CsS (P6̄2m)
functional: hybrid DFT (HSE06)
calculated energy band gap: 2.60 eV

Cs₂LiGdBr₆ (Fm3̄m)
functional: DFT-PBE
volume: 35.7 Å³ per atom

Cs₃LiSi₅ (P4mm)
functional: hybrid DFT (HSE06)
calculated energy band gap: 1.38 eV

La₃SbO₄Cl₄ (Pmm2)
functional: hybrid DFT (HSE06)
net magnetic moment μ: 0.00 μB/atom

Pd₃Sn₇Sb₂ (P3m1)
functional: DFT-PBE
calculated density: 7.64 g/cm³
formation energy with respect to competing phases: 23 meV/atom
cohesive energy per atom: 3.49 eV atom⁻¹
electronic density of states at the Fermi level N(EF): 0.45 per eV per atom

VCrPt₂ (P4/mmm)
functional: DFT-PBEsol
maximum local magnetic moment: 2.37 μ_B
magnetic polarization J: 0.00 T
spin polarization ratio at the Fermi energy (absolute value): 0.0 %
energy gain of the FM state over the most stable alternative spin configuration: -276 meV per magnetic atom

CrMn₅C₂ (Pmn2₁)
functional: DFT-PBE
volume: 9.3 Å³ per atom

SrBe₃O₄ (P6̄2c)
functional: hybrid DFT (HSE06)
calculated energy band gap: 5.74 eV